Simulation summary

r2SCAN meta-GGA gives the (110) PdNiSi₂ surface (P2₁/m, #11) (8.6 Å thick layer) a work function of 4.68 eV.